DFT results

the Y7Pd2S2(010) surface in Imm2 (7.4 Å thin film) was studied in PBEsol, where its surface energy equals 1.50 J/m^2.
B_{N} (site 1 of 5) in Hf3TiN4 in C2/m (sublattice concentration 1/24) was studied in r²SCAN, where its a equals 10.02 Å, its b equals 4.487 Å, its c equals 8.957 Å, its avg. dopant–NN distance (6 neighbors) equals 2.214 Å and its atomic volume change ΔΩ/Ω_0 equals 0.784 %.
Within r²SCAN+D3(BJ), Ca3InO in Pm-3m is found to have a formation enthalpy of -1.62 eV atom⁻¹.
Within r²SCAN+D3(BJ), Sc substituting for V in WVS4 in P-3m1 (1 in 6) is found to have a substitution energy of -0.37 eV.